Simulation summary

Calculations on a sheet of AsSeCl in P3m1 (1 layer) with DFT-LDA yield an effective mass of electrons of 0.19 m₀. With DFT-LDA, we obtain for Zr2Au2AlGa in P-4m2 an effective mass of electrons of 0.35 m₀. Calculations on Mg2V2O7 in C2/m with DFT (PBEsol) (remark: doubtful) yield an effective mass of electrons of 2.25 m₀. Calculations on SnPbGe6Se6Te2 in Pm with r2SCAN meta-GGA yield an effective mass of electrons of 0.21 m₀. Calculations on Li2ScSbS4 in P2/m with LDA (VWN) yield an effective mass of electrons of 0.68 m₀. With DFT-LDA, we obtain for KRb5Br6 in Cm an effective mass of electrons of 0.34 m₀. Calculations on Ga4BNP4 in Cm with HSE03 yield an effective mass of electrons of 0.39 m₀. With DFT-LDA, we obtain for Ba4Bi2S in I4/mmm an effective mass of electrons of 0.34 m₀. Calculations on BiSbGa2O6 in Cm with rSCAN yield an effective mass of electrons of 0.44 m₀. Calculations on BaMo2O6 in C2/m with DFT (PBEsol) (remark: doubtful) yield an effective mass of electrons of 2.18 m₀. Calculations on CaSnTeO6 in P312 with rMS-RPBEl yield an effective mass of electrons of 0.44 m₀. With DFT (PBEsol), we obtain for La2YCu3O6 in C2/m (remark: doubtful) an effective mass of electrons of 0.71 m₀. Calculations on SnZnSe2 in P63mc with r²SCAN-L yield an effective mass of electrons of 0.42 m₀. With r2SCAN meta-GGA, we obtain for ordered InP0.5Sb0.5 in I-42d an effective mass of electrons of 0.03 m₀. Calculations on BaSn5Te6 in C2/m with DFT (PBEsol) yield an effective mass of electrons of 0.11 m₀. With DFT (PBEsol), we obtain for Cs2GeCl5I in I4mm an effective mass of electrons of 0.46 m₀. With DFT (PBEsol), we obtain for Sr2SbBr in I41/amd (remark: doubtful) an effective mass of electrons of 0.36 m₀. With optB88-vdW, we obtain for an ultrathin sheet of Mg2SeI2 in R-3m (number of layers: 2) an effective mass of electrons of 0.32 m₀. Calculations on Ca6SO2Cl6 in P-31m with PBEsol+D3 yield an effective mass of electrons of 0.75 m₀. With mBEEF, we obtain for ordered ZrS0.5Se1.5 in Pmn21 (remark: doubtful) an effective mass of electrons of 0.67 m₀. Calculations on PbGe2Si5 in Fmm2 with mBJ yield an effective mass of electrons of 0.27 m₀. With r2SCAN meta-GGA, we obtain for CsMgInAs2 in C2/m an effective mass of electrons of 0.18 m₀. Calculations on Ag4SnSiS2Te4 in Cm with r²SCAN+D3(BJ) yield an effective mass of electrons of 0.13 m₀. Calculations on RbNaMgO2 in C2/c with DFT (PBEsol) yield an effective mass of electrons of 0.34 m₀.